Simulation summary

thermal ALD of Ir on Ir(111) from Ir(hfac)(CO)2, then HI, then H2 (doses: 10 Pa for 2 s then 100 Pa for 10 s then 100 Pa for 10 s, with 5 s purges, hfac: hexafluoroacetylacetonate) was studied in a mean-field microkinetic model on RPBE//rev-vdW-DF2 (worse than guessing on published processes) (remark: this model missed its lab check; the model has no sink for the precursor's carbon, so any that stays limits growth; no growth of Ir; that may be false, as this functional puts deposition too far uphill), where its net GPC (Ir, 100 °C) equals 0.00 atoms/nm², its net GPC (Ir, 200 °C) equals 0.00 atoms/nm², its net GPC (Ir, 300 °C) equals 0.00 atoms/nm² and its net GPC (Ir, 400 °C) equals 0.00 atoms/nm².